Computed values

non-crystalline InGaZnO4 formed by cooling at 270 kelvin per picosecond, O atom (bonded to 1 In, 1 Ga and 1 Zn; 2.79 Å from the defect) at an O vacancy holding two H (charge +2; as one H on metal and a hydroxyl; the missing O was bonded to 2 In and 2 Zn; nearest metals Zn at 1.7 Å, Zn at 1.9 Å, In at 2.9 Å, In at 3.4 Å and Ga at 3.5 Å)
functional: LAK on r2SCAN geometries
remark: such values missed their lab check; a learned potential made the glass; includes a lasting rearrangement of the glass
quadrupole coupling C_Q of ¹⁷O: 4.30 MHz